Calculated properties

## CaI2 (Pnnm)
r2SCAN+rVV10 results
atomic volume: 40.5 Å3/atom

## orthorhombic Zn2AlSbSe2 (Pmn21, orthorhombic)
r2SCAN+rVV10 results
atomic volume: 24.6 Å3/atom